Calculated properties

TASK run on tetragonal CsAgF₂ in #123 finished: calculated excess of the least direct gap over the band gap in TASK = 1.79 eV
PBEsol run on A15 Mo₃Ge finished: volume = 15 Å³/atom